{"formula": "MnPt4Co3Ni", "sg": "Imm2, No. 44", "xc": "HSE06", "density of electronic states g(E) within roughly 0.4 eV on either side of the Fermi level [states/eV per atom]": 0.390, "DOS spin polarization near EF [%]": -4.58, "highest spin magnetic moment among all atomic sites [μB]": 4.163}
{"formula": "Mg2Sc6C", "sg": "Fm-3m, No. 225", "case": "neutral N_i, 36-atom supercell", "xc": "r2SCAN", "remark": "doubtful: the average over energy may be far from the value at the Fermi level itself, and can even change the other way", "density of electronic states g(E) within roughly 0.4 eV on either side of the Fermi level [states/eV per atom]": 0.915}
{"formula": "ZrTaMo2S8", "sg": "P-6m2, No. 187", "case": "As_S (site 1 of 4), 1 out of 32", "xc": "r2SCAN+D3(BJ)", "density of electronic states g(E) within roughly 0.4 eV on either side of the Fermi level [states/eV per atom]": 0.287}
{"formula": "Hf5TiCN5", "sg": "Pm, No. 6", "xc": "PBEsol", "density of electronic states g(E) within roughly 0.4 eV on either side of the Fermi level [states/eV per atom]": 0.305}